First-principles data

NH2- and NH-covered beta-phase Si3N4(0001) (6.0 and 6.0 per nm², respectively), N atom (in C10H24N3W; bonded to 2 C and W) of the adsorbed product of the step N-H* + W(NtBu)2(NMe2)2 → N-W(NtBu)2(NMe2)* + HNMe2, coverage 0.67 per nm² by r2SCAN+rVV10 (remark: the product may have lower forms) -> bond length N-C 1.45 Å, bond length N-W 1.96 Å, height above the adsorbate-free surface's top heavy atom 2.5 Å
α-cristobalite SiO2(101) surface with 4.9 single silanol groups per nm², N atom (in C9H24N3Zr; bonded to 2 C and Zr; one of 3 alike) of the adsorbed product of the step O-H* + Zr(NEtMe)4 → O-Zr(NEtMe)3* + HNEtMe, coverage 0.61 per nm² by r2SCAN+rVV10 (remark: the product may have lower forms) -> bond length N-C 1.45 Å, bond length N-Zr 2.05 Å, height above the adsorbate-free surface's top heavy atom 2.5 Å